Task: estimate the DFT-PBEsol result for Ag₂InGaGeO₆ (space group C2, No. 5).
Answer: speed of sound (longitudinal, polycrystalline) 4.913 km/s, polycrystalline shear wave velocity 2.305 km/s and θD from elastic constants 323.7 K

Task: estimate the DFT-PBEsol result for Ru3Ti2Al (space group P-3m1).
Answer: speed of sound (longitudinal, polycrystalline) 6.653 km/s, polycrystalline shear wave velocity 3.588 km/s and θD from elastic constants 497.5 K